Formula & Symmetry & Theory & Formation energy [eV per atom] \\
\hline
LaPtIn & P-62m & r2SCAN & -1.10 \\
tetragonal ordered Hg$_{0.75}$Zn$_{0.25}$Te & I$\bar{4}$2m & r²SCANh & -0.33 \\
orthorhombic Ba$_{2}$ZnSb$_{2}$ & Ibam & r²SCAN+rVV10 & -1.07 \\
Gd12Nb3SbO28 & C2/m & r2SCAN & -3.47 \\
cubic Ag$_{3}$TiTe$_{4}$ & P$\bar{4}$3m & r2SCAN & -0.34 \\
SrYCuTe3 & Cmcm & r²SCAN+rVV10 & -1.42 \\
triclinic LuMoO$_{4}$Cl & P$\bar{1}$ & HSE06 & -2.53 \\
tetragonal Ca$_{4}$ZnIn$_{3}$ & P4/mmm & r2SCAN & -0.49 \\
KZr4Te8 & R-3m & r²SCAN+rVV10 & -1.09 \\
tetragonal Ba$_{2}$MgGe$_{2}$O$_{7}$ & P$\bar{4}$2$_{1}$m & r2SCAN & -2.60 \\
rhombohedral Sr$_{4}$V$_{4}$O$_{11}$ & R$\bar{3}$m & r2SCAN & -2.95 \\
tetragonal Mn$_{2}$Al & I4/mmm & r2SCAN & -0.19 \\